{"formula": "SnSiO4", "sg": "Cmmm", "xc": "DFT-PBEsol", "lowest optical phonon at the zone centre (negative if imaginary) [cm⁻¹]": 134.1}